Task: estimate the r2SCAN, against HSE06's band edges result for Mg at the Si position (MgSi) in SiO2 (silica) in #72.
Answer: EC − ED 6.77 eV, acceptor charge transition level referenced to the VBM 2.01 eV and distance of the deepest charge transition level from the closer band edge 3.28 eV

Task: estimate the a hydrogen-like model (on r2SCAN+rVV10's band mass) result for a Cu interstitial defect (Cu(i)) in HgAg2GeTeSe3 in #8 (remark: a hydrogen-like estimate).
Answer: EC − ED 0.01 eV and distance of the deepest charge transition level from the closer band edge 0.01 eV

Q: What does r2SCAN, against HSE06's band edges give for interstitial Mg in fergusonite LuNbO4 in C2/c?
A: The EC − ED is 0.82 eV and the distance of the deepest charge transition level from the closer band edge is 1.21 eV.

Task: estimate the a hydrogen-like model (on r2SCAN's band mass) result for a Li interstitial defect (Li(i)) in 14H-silicon carbide in #156 (remark: a hydrogen-like estimate).
Answer: EC − ED 0.07 eV and distance of the deepest charge transition level from the closer band edge 0.07 eV